Computed values

AlBN2 (P3m1); GGA-PBEsol; electron band mass: 0.49 m0
MgZn3F8 (Immm); GGA-PBEsol; electron band mass: 0.46 m0
cubic gallium(III) phosphide, +1.5% biaxial strain in the (001) plane; GGA-PBE (remark: doubtful: the k-points may have missed a band edge, or a crossing of bands); electron band mass: 0.32 m0 [lab value: unstrained GaP (F-43m): electron mass 0.254 m_e]
InB2N2P (P3m1); GGA-PBE; electron band mass: 0.19 m0
chalcopyrite-type LiPN2, at 5 GPa; r2SCAN meta-GGA; electron band mass: 0.43 m0
ZnBeS2 (P-4m2), +0.5% uniaxial strain along [100]; r2SCAN meta-GGA; electron band mass: 0.41 m0
NaCl-type barium telluride; r2SCAN meta-GGA; electron band mass: 0.38 m0
NaAsCO (R3m); r2SCAN meta-GGA; electron band mass: 0.67 m0
NaNCO (R3m); GGA-PBE; electron band mass: 0.65 m0
rock-salt calcium selenide (Fm-3m), -1% biaxial strain in the (001) plane; GGA-PBE (remark: doubtful); electron band mass: 0.38 m0
Zn2CaP2 (P-3m1), -3% uniaxial strain along [0001], other dimensions held; r2SCAN meta-GGA; electron band mass: 0.33 m0
In2ScN3 (P-3m1); GGA-PBE; electron band mass: 0.15 m0
T2-MgAl2C2 (P-3m1), at 4 GPa; r2SCAN meta-GGA; electron band mass: 0.35 m0
Al2S3 (aluminium sulfide) (R-3c); DFT-LDA; electron band mass: 0.44 m0
antifluorite rubidium selenide (Fm-3m), at 0.5 GPa; PBE+D3; electron band mass: 0.31 m0
ZnTe (F-43m), at 1.5 GPa; LAK; electron band mass: 0.12 m0 [lab value: ZnTe (cubic, F-43m) at ambient pressure: electron mass 0.122 m_e]
delafossite silver indium oxide (R-3m); AM05 (remark: doubtful: the gap is so narrow that the bands may be inverted); electron band mass: 0.27 m0
ZnMgO2 (R-3m); rSCAN; electron band mass: 0.30 m0
KI (potassium iodide) (Fm-3m); r2SCAN+D4; electron band mass: 0.34 m0 [lab value: electron mass 0.536 m_e (polaron mass, cyclotron resonance)]
β-silicon carbide; r2SCAN meta-GGA; electron band mass: 0.29 m0 [lab value: electron mass 0.31 m_e (zincblende)]
Al3InAs4 (P-43m); DFT-LDA; electron band mass: 0.27 m0
InAlN2 (R3m); revPBE+D3(BJ); electron band mass: 0.14 m0
SiGe3O8 (Immm); RPBE; electron band mass: 0.31 m0
AlGaSc2N4 (R3m); GGA-PBEsol; electron band mass: 0.37 m0
ScAlN2 (P4/mmm), -1.5% uniaxial strain along [110], other dimensions held; GLLB-SC; electron band mass: 0.34 m0
K4Li4TeS3 (I4mm); GGA-PBEsol; electron band mass: 0.31 m0
HfSiC2 (P3m1); TPSS; electron band mass: 0.34 m0
zinc-blende boron arsenide; GGA-PBEsol (remark: doubtful); electron band mass: 0.29 m0
beta-sodium azide; GGA-PBEsol; electron band mass: 1.48 m0
rhombohedral potassium niobium oxide; r2SCAN+rVV10; electron band mass: 0.71 m0
Al2ScN3 (I-4m2); SCAN; electron band mass: 0.48 m0
AlBNAs (R3m); rev-vdW-DF2; electron band mass: 0.35 m0